With transition-state theory with Eckart tunneling on r2SCAN-D4//ωB97X-D3(BJ) (ωB97X-V for some structures), we obtain for the gas-phase formation of W(C2H5)Cl5 and Zn(C2H5)Cl from WCl6 and Zn(C2H5)2 via ligand exchange (remark: not checked against measurements) a log10 of the rate constant in cm³ molecule⁻¹ s⁻¹ (100 °C, high-pressure limit) of -22.6, a log10 of the rate constant in cm³ molecule⁻¹ s⁻¹ (200 °C, high-pressure limit) of -21.0, a log10 of the rate constant in cm³ molecule⁻¹ s⁻¹ (300 °C, high-pressure limit) of -19.9 and a log10 of the rate constant in cm³ molecule⁻¹ s⁻¹ (400 °C, high-pressure limit) of -19.1.
Calculations on a vanadium atom occupying a C lattice site in β-silicon carbide (charge +3, V relaxed off the site, like an interstitial beside a vacancy, no free-carrier scattering, 1e20 defects/cm³) with r2SCAN + T-matrix and Boltzmann transport (remark: this method missed its lab check on dopants that give free carriers; may not be converged in the phonon mesh) yield a lattice thermal conductivity at 300 K (with only the defect's mass change) of 291 W/(m K).
With r2SCAN on r2SCAN+rVV10 geometries, we obtain for the adsorbed product of the step O-H* + MoO2Cl2 → O-MoO2Cl* + HCl on Si(111), with one OH on each top Si atom (coverage 0.87 per nm²) (remark: an idealized termination; the product may have lower forms) a shift of the vacuum level by the adsorbate (relative to the adsorbate-free surface) of 0.43 eV.
Calculations on a molecule of O2 occupying an interstice in an amorphous oxide of In and Zn in the atomic ratio 2:1 (at a site beside a void where it rests at charge 0 as a triplet O2 molecule, with O bonded to Zn at 2.33 Å, and O bonded to Zn at 2.35 Å) with HSE06 (relaxed in HSE06) (remark: a learned potential made the glass; not checked against measurements, and a related check on crystals missed; one site in one model; includes a lasting rearrangement of the glass) yield an effective correlation energy U of 0.24 eV.
With LAK + Landauer transport, we obtain for the asymmetric 43.2° grain boundary (5 -8 4)/(-10 -2 1) (Σ35) in CsCl-type NiAl (remark: the same calculation in r2SCAN missed its lab check on pure metals' clean boundaries; may depend on the cell's size; a form of nearly equal energy has another resistance) a specific resistance of 0.736 fΩ m², a mean electron reflection probability (incident from the (5 -8 4) grain) of 44.7 %, a mean electron reflection probability (incident from the (-10 -2 1) grain) of 40.9 % and a Landauer conductance per area of 0.5820 ×10¹⁵ S/m².
With ωB97M-V//ωB97X-D3(BJ), we obtain for gaseous RuF2(NH2)⁺ (triplet, cation of: amidodifluororuthenium) (remark: the singlet is spin-contaminated, so the true gap is probably about twice this) an electronic energy of the singlet relative to the triplet of 0.37 eV.
Calculations on the wet-etch step in which HF in water breaks the Si-H bond of Si(OH)3-H (3 further explicit waters, etchant at 1 mol/L, associative path) with PBE0-D3(BJ)/SMD//B3LYP-D4 (remark: this method missed its lab check; the change with temperature is unreliable) yield a log10 of the Eyring rate per bond in s⁻¹ (80 °C, 1 mol/L of etchant) of 1.7.
Calculations on hexagonal aluminum nitride in P63mc (wurtzite structure, in uniaxial strain normal to (11-20), lateral lattice held) with r2SCAN yield a distance between the Al-N neighbours that the load stretches most (at 15% tensile strain) of 2.045 Å, a distance between the Al-N neighbours that the load stretches most (at 18% tensile strain) of 2.085 Å and a distance between the Al-N neighbours that the load stretches most (at 21% tensile strain) of 2.128 Å.
Calculations on an In atom (bonded to 5 O; 2.73 Å from the defect) at an O vacancy holding two H (charge +2; as one H on metal and a hydroxyl; the missing O was bonded to 3 In and 1 Zn; nearest metals Zn at 1.9 Å, In at 2.2 Å, In at 2.2 Å, In at 2.7 Å and Zn at 3.3 Å) in amorphous indium-zinc oxide (1:1 In:Zn) with LAK on r2SCAN geometries (remark: such values missed their lab check, which had only other elements; a learned potential made the glass; the structure isn't a minimum in HSE06) yield a quadrupole coupling C_Q of ¹¹⁵In of -258 MHz.
With r2SCAN, we obtain for the N(Si) defect in β-silicon nitride (charge +2, Cs symmetry, local vibrational mode: the 3rd highest of 4, mostly of atoms other than the defect's N, in a phonon gap) a share of the mode's kinetic energy (on an N 1.35 Å from the defect's N) of 0.21, a share of the mode's kinetic energy (on an N 1.37 Å from the defect's N) of 0.14, a share of the mode's kinetic energy (on an N 1.36 Å from the defect's N) of 0.14, a share of the mode's kinetic energy (on a nearby N, the higher in share of 2 such) of 0.07, a share of the mode's kinetic energy (on a nearby N, the lower in share of 2 such) of 0.06 and a share of the mode's kinetic energy (on the defect's N) of 0.03.
Calculations on Mo(CO)6 adsorbed on a full inhibitor layer of HCOOH (bound by HCOOH → CHO2* + ½ H2; 7.2 per nm²), less one molecule per cell, on clean (110) facet of Mo (1.54 nm² cell) with rev-vdW-DF2//r2SCAN+rVV10 (remark: not checked against measurements) yield a molecular adsorption energy (negative if bound) of -0.67 eV.
Calculations on tetrakis(tert-butoxo)hafnium adsorbed on a full inhibitor layer of (dimethylamino)trimethylsilane (bound by SiMe3(NMe2) → SiC5H14N* + ½ H2; 2.0 per nm²), less one molecule per cell, on clean (110) facet of W (1.48 nm² cell) with optB88-vdW//r2SCAN+rVV10 (remark: not checked against measurements) yield a molecular adsorption energy (negative if bound) of -1.63 eV.
With TASK, we obtain for interstitial hydrogen near the interface between amorphous Al2O3 and the underlying amorphous InGa3Zn2O8 (6.4 Å into the amorphous InGa3Zn2O8 from interface 1, bonded to 1 O at charge +1, bonded to 2 Zn at charge -1) (remark: one site in one model; shallow levels aren't counted) a stable charge with the Fermi level at the VBM of amorphous InGa3Zn2O8 of 1 e and a stable charge with the Fermi level at the CBM of amorphous InGa3Zn2O8 of -1 e.
Calculations on the TiBr2⁺ + Cl + 2e⁻ channel in electron ionization of gaseous TiClBr2 with CCSD(T)//ωB97X-D3(BJ) (remark: not checked against measurements) yield a thermochemical threshold energy at 0 K of 12.50 eV.
With HSE06 on r2SCAN geometries, we obtain for an O atom (bonded to 2 In and 2 Ga; 2.83 Å from the defect) at an O vacancy holding two H (charge +2; as one H on metal and a hydroxyl; the missing O was bonded to 3 In and 1 Ga; nearest metals Ga at 1.9 Å, In at 2.3 Å, In at 2.4 Å, In at 2.6 Å and In at 3.5 Å) in low-density amorphous structure of InGaZnO4 at 5.53 grams per cubic centimetre (remark: such values missed their lab check; a learned potential made the glass; includes a lasting rearrangement of the glass) a quadrupole coupling C_Q of ¹⁷O of 3.96 MHz.
Calculations on a single Sc atom on freestanding graphene with a four-atom vacancy (one C atom and its three neighbours missing) with HSE06+rVV10 on r2SCAN+rVV10 geometries (remark: not checked against measurements; leaving the opening costs more) yield a barrier to pass through the sheet from its deepest site of 1.08 eV.
With r2SCAN+rVV10//rev-vdW-DF2, we obtain for the reaction Ir(MeCp)(chd)* → Ir(chd)* + (MeCp)* on Ir(111) precovered with 3.7 NH per nm² (1.61 nm² cell, chd: 1,3-cyclohexadiene) (remark: the same calculation in rev-vdW-DF2 missed its lab check on clean surfaces' barriers; the search may have missed a lower arrangement of the layer; any barrier to entering the layer is left out; DFT didn't follow the whole path) an energy of the transition state relative to the gas-phase reactant of -0.21 eV.
With rev-vdW-DF2//r2SCAN+rVV10, we obtain for AlCl3 adsorbed on fluorinated wurtzite ZnO(0001), with 5.6 bridging F per nm² (coverage 0.92 per nm², reacted: split into AlCl2 (on F and Zn) and Cl (on Zn), 1 Al-Cl bond opened) (remark: not checked against measurements; the slab has an unscreened polarization field; counts from the monomer, though the vapour can be largely dimers; other products may be lower) a reactive adsorption energy from the gas (negative if exothermic) of -3.73 eV.
With r2SCAN+rVV10, we obtain for Hf0.5Zr0.5O2 with the monoclinic P21/c structure, Ga acceptors on 6.25% of the cation sublattice, O-site vacancies (1.56%) providing charge compensation (clamped to the polar phase's (111) plane at -1% biaxial strain, in its own lowest orientation, one quasi-random Hf15Zr15Ga2O63 cell) (remark: the monoclinic phase is strongly distorted) a density of 7.823 g/cm³ and an effective polar phonon frequency of 275 cm-1.
With LAK + Boltzmann transport with a constant mean free path, we obtain for skutterudite LaPt4Ge12 (r2SCAN structure) (remark: not checked against measurements) a transverse orbital magnetoresistance Δρ/ρ (averaged over three axes, with field times mean free path at 100 T nm) of 5.9 %, a transverse orbital magnetoresistance Δρ/ρ (averaged over three axes, with field times mean free path at 1000 T nm) of 120 %, a longitudinal orbital magnetoresistance Δρ/ρ (averaged over three axes, with field times mean free path at 100 T nm) of 3.2 % and a longitudinal orbital magnetoresistance Δρ/ρ (averaged over three axes, with field times mean free path at 1000 T nm) of 41 %.
Calculations on the first intermediate in the aqueous cleavage of the Si-N bond of Si(OH)3-NHSiH3 (a cluster model of silicon nitride) by water (helped by NH4⁺) (3 further explicit waters, etchant at 1 mol/L, associative path; at this point: adduct) with ωB97M-V/SMD//B3LYP-D4 yield a Si-N Wiberg bond order (bond to the leaving group) of 0.44, an intrinsic atomic orbital charge on the central Si of 1.86 e and an intrinsic atomic orbital charge on the leaving N of -0.93 e.
Calculations on the gas-phase reaction SiH3OCH(CH3)2 → SiH3OCHCH3 + CH3 with optB88-vdW//PBE0-D3(BJ) (remark: not checked against measurements) yield a reaction enthalpy at 298 K of 343.6 kJ/mol.
Calculations on an isolated pair of neutral Mn and Sn atoms (lowest electronic state found, the interaction energy over the bare nuclei's repulsion) with scalar-relativistic r2SCAN (remark: not checked against measurements) yield a screening function (1.3 Å apart) of 0.00325, a screening function (1.4 Å apart) of 0.00229, a screening function (1.5 Å apart) of 0.00157, a screening function (1.6 Å apart) of 0.00107, a screening function (1.8 Å apart) of 0.000411 and a screening function (2 Å apart) of 4.32e-05.
With r2SCAN, we obtain for a Ga atom (bonded to 4 O; 3.03 Å from the defect) at an O vacancy holding one H (charge +1; as H on metal; the missing O was bonded to 2 Ga and 1 Zn; nearest metals Ga at 1.7 Å, Zn at 1.8 Å, Ga at 3.0 Å, Zn at 3.5 Å and Zn at 3.5 Å) in amorphous gallium-zinc oxide (1:5 Ga:Zn) (remark: not checked against measurements; a learned potential made the glass; includes a lasting rearrangement of the glass; without the cell's charged background, about 0.2 eV higher per unit of positive charge; with the core hole its sign may differ) an initial-state Ga 1s binding-energy shift (relative to its element's mean in the defect-free film) of -0.04 eV and an initial-state Ga 1s binding-energy shift (relative to the same atom without the defect) of -0.07 eV.
Calculations on Si on an outer site of N in free-standing monolayer MoSi2N4 with r2SCAN+rVV10 (remark: a shallow level, mostly set by the cell's size; depends on the cell's size; such values missed their lab check) yield a transition level above valence band (0/-1) of 0.37 eV, a transition level below conduction band (0/-1) of 1.53 eV and a transition level relative to the vacuum level (0/-1) of -5.10 eV.
Calculations on Br⁻ formation from gas-phase RuBr(CO)4⁻ by neutral loss of Ru(CO)4 with ωB97M-V//ωB97X-D3(BJ) (remark: not checked against measurements) yield a dissociation energy at 0 K of 1.86 eV.
Calculations on the gas-phase dissociation SiFI2 → SiFI + I with ωB97M-V//ωB97X-D3(BJ) (remark: not checked against measurements) yield a bond dissociation energy at 0 K of 1.20 eV.
With ωB97M-V/SMD//B3LYP-D4, we obtain for the aqueous cleavage of the Si-O bond of Si(OSiH3)(OH)2-OSiH3 (a cluster model of SiO2) by NH2O⁻ (3 further explicit waters, etchant at 1 mol/L, associative path) (remark: this method missed its lab check) a Gibbs energy of the reactant complex relative to the separated reactants (25 °C) of -29.3 kJ/mol, a Gibbs energy of the first transition state relative to the separated reactants (Si-O forms, 25 °C) of 22.1 kJ/mol, a Gibbs energy of the intermediate relative to the separated reactants (adduct, 25 °C) of -7.5 kJ/mol, a Gibbs energy of the second transition state relative to the separated reactants (Si-O breaks, 25 °C) of 28.8 kJ/mol and a Gibbs energy of the product complex relative to the separated reactants (25 °C) of -10.6 kJ/mol.
Calculations on an O atom (neighbours Ga at 1.85 Å (which has 4 O), Ga at 1.86 Å (4 O), In at 2.30 Å (6 O); 2.38 Å from the defect) at an O vacancy (charge 0; the missing O was bonded to 1 In and 3 Ga; nearest metals Ga at 1.4 Å, Ga at 1.5 Å, Ga at 2.4 Å, In at 2.4 Å and Ga at 3.2 Å) in amorphous 1:3:2 indium-gallium-zinc oxide with r2SCAN with half a core hole (remark: such values missed their lab check; a learned potential made the glass) yield a shift of the onset of the O K-edge absorption (relative to the same atom without the defect) of -0.12 eV and a shift of the centroid of the O K-edge absorption (relative to the same atom without the defect) of -0.27 eV.
With B3LYP-D4/C-PCM, we obtain for the second transition state in the aqueous cleavage of the Si-Si bond of SiH2(OH)-SiH3 (a cluster model of silicon) by OH⁻ (3 further explicit waters, etchant at 1 mol/L, associative path; at this point: Si-Si breaks) a Si-Si distance (bond to the leaving group) of 2.928 Å and a magnitude of the imaginary frequency of 121 cm-1.
With DD-PBE0 on r2SCAN geometries, we obtain for magnesium interstitial in amorphous MgAl2O4 (Fermi level at mid-gap) (remark: not checked against measurements; a learned potential made the glass) a most stable charge state of 2 e.
With r2SCAN+rVV10, we obtain for Ti-site co-substituted SrTiO3 perovskite (1 Ga + 1 Ta, 8-f.u. cell) (lowest arrangement found, stress-free, space group R3) (remark: not checked against measurements) a mean bond length of Ta of 1.971 Å, a shortest bond of Ta of 1.964 Å, an effective coordination number of Ta of 6, a largest displacement of Ta from its ideal site of 0.01 Å and a largest displacement of O from its ideal site of 0.25 Å.